1. Sc3NiSi3 (C2/m): r2SCAN meta-GGA Sc a-axis RMS displacement at 298 K 0.072 Å, rms displacement of Sc along the b axis at 298 K 0.072 Å, √⟨u_c²⟩ of Sc at 298 K 0.071 Å, Ni a-axis RMS displacement at 298 K 0.077 Å, rms displacement of Ni along the b axis at 298 K 0.075 Å, √⟨u_c²⟩ of Ni at 298 K 0.100 Å
2. K2Fe(SO4)F3 (No. 60): r2SCAN+U F a-axis RMS displacement at 298 K 0.130 Å, rms displacement of F along the b axis at 298 K 0.141 Å, √⟨u_c²⟩ of F at 298 K 0.131 Å
3. SrAlON (No. 29): r2SCAN meta-GGA O a-axis RMS displacement at 298 K 0.131 Å, rms displacement of O along the b axis at 298 K 0.076 Å, √⟨u_c²⟩ of O at 298 K 0.100 Å, N a-axis RMS displacement at 298 K 0.068 Å, rms displacement of N along the b axis at 298 K 0.105 Å, √⟨u_c²⟩ of N at 298 K 0.065 Å
4. laurionite-type Sr(OH)I: r2SCAN meta-GGA H a-axis RMS displacement at 298 K 0.212 Å, rms displacement of H along the b axis at 298 K 0.249 Å, √⟨u_c²⟩ of H at 298 K 0.198 Å, I a-axis RMS displacement at 298 K 0.135 Å, rms displacement of I along the b axis at 298 K 0.143 Å, √⟨u_c²⟩ of I at 298 K 0.144 Å
5. manganese indium chromium oxide MnInCrO4 (No. 74): r2SCAN+U Cr a-axis RMS displacement at 298 K 0.059 Å, rms displacement of Cr along the b axis at 298 K 0.063 Å, √⟨u_c²⟩ of Cr at 298 K 0.060 Å, O a-axis RMS displacement at 298 K 0.073 Å, rms displacement of O along the b axis at 298 K 0.074 Å, √⟨u_c²⟩ of O at 298 K 0.072 Å
6. RbIO2F2 (No. 29): r2SCAN meta-GGA Rb a-axis RMS displacement at 298 K 0.165 Å, rms displacement of Rb along the b axis at 298 K 0.166 Å, √⟨u_c²⟩ of Rb at 298 K 0.167 Å, I a-axis RMS displacement at 298 K 0.129 Å, rms displacement of I along the b axis at 298 K 0.139 Å, √⟨u_c²⟩ of I at 298 K 0.141 Å
7. Ge4Se3S (No. 2): r2SCAN+rVV10 Ge a-axis RMS displacement at 298 K 0.122 Å, rms displacement of Ge along the b axis at 298 K 0.123 Å, √⟨u_c²⟩ of Ge at 298 K 0.123 Å, Se a-axis RMS displacement at 298 K 0.114 Å, rms displacement of Se along the b axis at 298 K 0.114 Å, √⟨u_c²⟩ of Se at 298 K 0.116 Å
8. iron arsenide FeAs4 (No. 12): r2SCAN meta-GGA Fe a-axis RMS displacement at 298 K 0.059 Å, rms displacement of Fe along the b axis at 298 K 0.060 Å, √⟨u_c²⟩ of Fe at 298 K 0.058 Å, As a-axis RMS displacement at 298 K 0.064 Å, rms displacement of As along the b axis at 298 K 0.069 Å, √⟨u_c²⟩ of As at 298 K 0.068 Å
9. Er2OS2 (P21/c): r2SCAN meta-GGA S a-axis RMS displacement at 298 K 0.083 Å, rms displacement of S along the b axis at 298 K 0.080 Å, √⟨u_c²⟩ of S at 298 K 0.084 Å
10. calcium platinum germanide Ca2PtGe3 (No. 191): r2SCAN meta-GGA √⟨u_c²⟩ of Ca at 298 K 0.096 Å, r.m.s. amplitude of thermal vibration of Ca transverse to the c-axis at T = 298 K 0.105 Å, √⟨u_c²⟩ of Pt at 298 K 0.102 Å, r.m.s. amplitude of thermal vibration of Pt transverse to the c-axis at T = 298 K 0.077 Å, √⟨u_c²⟩ of Ge at 298 K 0.125 Å, r.m.s. amplitude of thermal vibration of Ge transverse to the c-axis at T = 298 K 0.075 Å
11. Mg3CoO4 (Cmmm): r2SCAN+U Mg a-axis RMS displacement at 298 K 0.064 Å, rms displacement of Mg along the b axis at 298 K 0.064 Å, √⟨u_c²⟩ of Mg at 298 K 0.064 Å, Co a-axis RMS displacement at 298 K 0.062 Å, rms displacement of Co along the b axis at 298 K 0.061 Å, √⟨u_c²⟩ of Co at 298 K 0.061 Å
12. lithium europium oxide LiEuO2 (No. 62): r2SCAN meta-GGA O a-axis RMS displacement at 298 K 0.096 Å, rms displacement of O along the b axis at 298 K 0.091 Å, √⟨u_c²⟩ of O at 298 K 0.087 Å
13. Nd(OH)3 (No. 176): r2SCAN meta-GGA √⟨u_c²⟩ of Nd at 298 K 0.071 Å, r.m.s. amplitude of thermal vibration of Nd transverse to the c-axis at T = 298 K 0.082 Å, √⟨u_c²⟩ of O at 298 K 0.106 Å, r.m.s. amplitude of thermal vibration of O transverse to the c-axis at T = 298 K 0.100 Å, √⟨u_c²⟩ of H at 298 K 0.254 Å, r.m.s. amplitude of thermal vibration of H transverse to the c-axis at T = 298 K 0.162 Å
14. lithium gallium bromide LiGaBr3 (No. 11): r2SCAN+rVV10 Li a-axis RMS displacement at 298 K 0.215 Å, rms displacement of Li along the b axis at 298 K 0.216 Å, √⟨u_c²⟩ of Li at 298 K 0.218 Å, Ga a-axis RMS displacement at 298 K 0.139 Å, rms displacement of Ga along the b axis at 298 K 0.137 Å, √⟨u_c²⟩ of Ga at 298 K 0.127 Å
15. strontium erbium sulfide SrEr2S4 (No. 62): r2SCAN meta-GGA Sr a-axis RMS displacement at 298 K 0.107 Å, rms displacement of Sr along the b axis at 298 K 0.088 Å, √⟨u_c²⟩ of Sr at 298 K 0.099 Å, Er a-axis RMS displacement at 298 K 0.089 Å, rms displacement of Er along the b axis at 298 K 0.078 Å, √⟨u_c²⟩ of Er at 298 K 0.083 Å
16. Ga4GeSb2Te (No. 121): r2SCAN+rVV10 √⟨u_c²⟩ of Ga at 298 K 0.107 Å, r.m.s. amplitude of thermal vibration of Ga transverse to the c-axis at T = 298 K 0.109 Å, √⟨u_c²⟩ of Ge at 298 K 0.099 Å, r.m.s. amplitude of thermal vibration of Ge transverse to the c-axis at T = 298 K 0.102 Å, √⟨u_c²⟩ of Sb at 298 K 0.097 Å, r.m.s. amplitude of thermal vibration of Sb transverse to the c-axis at T = 298 K 0.099 Å
17. monticellite (CaMgSiO4): r2SCAN meta-GGA Ca a-axis RMS displacement at 298 K 0.072 Å, rms displacement of Ca along the b axis at 298 K 0.073 Å, √⟨u_c²⟩ of Ca at 298 K 0.080 Å, Mg a-axis RMS displacement at 298 K 0.083 Å, rms displacement of Mg along the b axis at 298 K 0.076 Å, √⟨u_c²⟩ of Mg at 298 K 0.076 Å
18. calcium zinc manganese oxide Ca3ZnMnO6 (No. 167): r2SCAN+U √⟨u_c²⟩ of Ca at 298 K 0.074 Å, r.m.s. amplitude of thermal vibration of Ca transverse to the c-axis at T = 298 K 0.075 Å, √⟨u_c²⟩ of Zn at 298 K 0.062 Å, r.m.s. amplitude of thermal vibration of Zn transverse to the c-axis at T = 298 K 0.090 Å, √⟨u_c²⟩ of Mn at 298 K 0.054 Å, r.m.s. amplitude of thermal vibration of Mn transverse to the c-axis at T = 298 K 0.059 Å
19. barium gadolinium chloride BaGdCl5 (No. 15): r2SCAN+rVV10 Cl a-axis RMS displacement at 298 K 0.119 Å, rms displacement of Cl along the b axis at 298 K 0.124 Å, √⟨u_c²⟩ of Cl at 298 K 0.126 Å
20. C4H4BrCsN2O3 (No. 14): r2SCAN+rVV10 O a-axis RMS displacement at 298 K 0.154 Å, rms displacement of O along the b axis at 298 K 0.160 Å, √⟨u_c²⟩ of O at 298 K 0.176 Å, N a-axis RMS displacement at 298 K 0.135 Å, rms displacement of N along the b axis at 298 K 0.147 Å, √⟨u_c²⟩ of N at 298 K 0.148 Å
21. magnesium vanadium oxide Mg2V2O7 (No. 15): r2SCAN meta-GGA Mg a-axis RMS displacement at 298 K 0.101 Å, rms displacement of Mg along the b axis at 298 K 0.080 Å, √⟨u_c²⟩ of Mg at 298 K 0.083 Å, V a-axis RMS displacement at 298 K 0.091 Å, rms displacement of V along the b axis at 298 K 0.090 Å, √⟨u_c²⟩ of V at 298 K 0.073 Å
22. KSn(C2O4)F (No. 14): r2SCAN+rVV10 F a-axis RMS displacement at 298 K 0.138 Å, rms displacement of F along the b axis at 298 K 0.180 Å, √⟨u_c²⟩ of F at 298 K 0.150 Å
23. phosgenite (Pb2(CO3)Cl2): r2SCAN meta-GGA √⟨u_c²⟩ of Pb at 298 K 0.122 Å, r.m.s. amplitude of thermal vibration of Pb transverse to the c-axis at T = 298 K 0.154 Å, √⟨u_c²⟩ of C at 298 K 0.100 Å, r.m.s. amplitude of thermal vibration of C transverse to the c-axis at T = 298 K 0.108 Å, √⟨u_c²⟩ of O at 298 K 0.112 Å, r.m.s. amplitude of thermal vibration of O transverse to the c-axis at T = 298 K 0.138 Å
24. Rb2SrP2O7 (No. 15): r2SCAN meta-GGA Rb a-axis RMS displacement at 298 K 0.128 Å, rms displacement of Rb along the b axis at 298 K 0.112 Å, √⟨u_c²⟩ of Rb at 298 K 0.176 Å, Sr a-axis RMS displacement at 298 K 0.092 Å, rms displacement of Sr along the b axis at 298 K 0.094 Å, √⟨u_c²⟩ of Sr at 298 K 0.094 Å